La₂Ni₂O₃N (Fmmm) by r²SCAN → density of states within about 0.2 eV of the Fermi level 0.260 states/eV per atom, spin polarisation near the Fermi level -50.77 %, largest spin moment on one atom 0.700 μB